Calculated properties

compound, symmetry, system, functional, net moment [μB/atom]
V2Pd5, C2/c, "(001) surface, 3.5 Å film", HSE06 hybrid DFT, 0.81